rhombohedral gadolinium orthoaluminate (GdAlO$_{3}$) (R$\bar{3}$c) by hybrid DFT (HSE06) (remark: without LO-TO splitting) → top optical phonon 779 cm-1
TaZrN2 (Pmc21) by DFT (PBEsol) (remark: without LO-TO splitting) → top optical phonon 609 cm-1
rock-salt HfN (Fm-3m), +5.4% shear strain between [110] and [001] by PET-OMAD-S (machine-learned potential) (remark: without LO-TO splitting) → top optical phonon 514 cm-1
orthorhombic scandium oxide bromide (ScOBr) (Imma) by rVV10 (remark: without LO-TO splitting) → top optical phonon 559 cm-1
Cs4PI (R-3m) by PET-OMat-S (machine-learned potential) (remark: without LO-TO splitting) → top optical phonon 161 cm-1
orthorhombic Ti$_{3}$TaNb$_{2}$W$_{3}$Al$_{3}$ (Imm2), ε$_{biax}$ = +1% in the (001) plane by DFT (PBEsol) (remark: without LO-TO splitting) → top optical phonon 339 cm-1
monoclinic RbNaGe$_{2}$H$_{6}$ (Pm) by DFT (r2SCAN) (remark: without LO-TO splitting) → top optical phonon 1845 cm-1
trigonal LiRuF$_{6}$ (P312) by PBEsol+U (remark: without LO-TO splitting) → top optical phonon 642 cm-1
orthorhombic ordered BaSe$_{0.25}$Te$_{0.75}$ (Cmmm), ε$_{biax}$ = +1.6% in the (001) plane by DFT (r2SCAN) (remark: without LO-TO splitting) → top optical phonon 119 cm-1
MgTiN2 (R-3m) by DFT (PBEsol) (remark: without LO-TO splitting) → top optical phonon 680 cm-1
rhombohedral CaAgSeCl (R$\bar{3}$m) by r2SCAN+D3(BJ) (remark: without LO-TO splitting) → top optical phonon 260 cm-1
trigonal Sr$_{3}$Ti$_{2}$SnO$_{9}$ (P$\bar{3}$m1), uniaxially strained by -3.6% along [11$\bar{2}$0] by DFT (PBEsol) (remark: without LO-TO splitting) → top optical phonon 848 cm-1
RhLiCu4 (F-43m) by PET-MAD-S 1.6 (machine-learned potential) (remark: without LO-TO splitting) → top optical phonon 384 cm-1
monoclinic ordered Sc$_{0.5}$Al$_{0.5}$N (C2/m) by DFT (PBEsol) (remark: without LO-TO splitting) → top optical phonon 700 cm-1
MoPd3 (P63/mmc) by PET-OMat-S (machine-learned potential) (remark: without LO-TO splitting) → top optical phonon 214 cm-1
trigonal MgCa$_{2}$F$_{6}$ (P$\bar{3}$1m) by DFT (r2SCAN) (remark: without LO-TO splitting) → top optical phonon 438 cm-1